Q: What does DD-PBE0 on HSE06 geometries give for F on O's site next to a vacancy of Zn in wurtzite ZnO (P63mc) (charge 0, spin 1/2, about C1 symmetry, nucleus: Zn with 4 O at 1.94 to 2.00 Å, 2.0 Å from the atom with the most spin, the higher in isotropic coupling's size of 2 such) (remark: the isotropic part lacks core polarization)?
A: The isotropic hyperfine coupling constant of ⁶⁷Zn is -19.6 MHz and the b(⁶⁷Zn) (hyperfine convention A∥ = a + 2b) is -1.93 MHz.

Q: What does HSE06 give for a vacancy of Ga next to interstitial H in InGaZnO4 (P2/m) (Ga and Zn ordered in rows, charge -1, spin 1/2, about C1 symmetry, nucleus: Zn with 4 O at 1.91 to 2.00 Å, 2.3 Å from the atom with the most spin) (remark: this charge is never the stable one; the isotropic part lacks core polarization)?
A: The isotropic hyperfine coupling constant of ⁶⁷Zn is -29.6 MHz and the b(⁶⁷Zn) (hyperfine convention A∥ = a + 2b) is 3.60 MHz.